HISS run on Ca on Ga's site with added H near the interface of Si3N4 on the polar faces of GaN, 3.0 Å into the GaN from interface 1, the Ga face, (0001), of GaN against Si3N4 (remark: one site in one model; its depth differs with its charge; not checked against measurements) finished: energy released on binding a free H atom, with the defect in charge state 0 both before and after = 4.79 eV, H BE w.r.t. isolated atom (Fermi level at GaN VB maximum, positive = bound) = 4.79 eV, binding energy with respect to free atomic hydrogen for a mid-gap Fermi level in GaN (positive means favourable) = 3.77 eV, binding energy with respect to free atomic hydrogen for a Fermi level at the GaN conduction-band edge (positive means favourable) = 1.74 eV
HISS run on substitutional N on an O site with added H near the amorphous Al₂O₃/amorphous In₃GaZn₂O₈ interface, 6.9 Å from interface 1 on the amorphous In₃GaZn₂O₈ side (remark: one site in one model; includes a wider rearrangement of the stack; its depth differs with its charge; not checked against measurements) finished: energy released on binding a free H atom, with the defect in charge state +4 both before and after = 3.36 eV, energy released on binding a free H atom, with the defect in charge state +2 both before and after = 3.22 eV